Simulation summary

- NbWSe4 [P-3m1], P substituting for Se (site 4 of 4), 1 in 24: PBE density of states within about 0.4 eV of the Fermi level 0.396 states/eV per atom
- rhombohedral RbLaS2 [R-3m], neutral sulfur vacancy, 28-atom simulation cell, -2% equibiaxial strain parallel to (0001): HSE06 (remark: doubtful) net spin moment of the cell 0.000 μB